DFT results

r2SCAN predicts that ScC3O6H3 (space group R3m) (remark: doubtful) has a hole mass (harmonic mean over directions) of 1.495 m_e.